InGaZnO₄ with an amorphous structure, In atom (with a share of the trapped electrons; neighbours O at 2.14 and 2.33 Å; nearest metal Zn at 3.24 Å; 2.86 Å from the defect) at interstitial H (charge -1; as a hydroxyl; nearest metals Ga at 2.3 Å, In at 2.8 Å, In at 2.9 Å, In at 3.2 Å and In at 3.3 Å)
functional: HSE06 on r²SCAN geometries
remark: such values missed their lab check, which had only other elements; a learned potential made the glass; it may ionize in a larger cell; metals trap two of the electrons, and in HSE06 such forms are almost never as stable as charge +1
quadrupole coupling constant C_Q of ¹¹⁵In: -377 MHz
asymmetry η_Q of the quadrupole coupling tensor: 0.76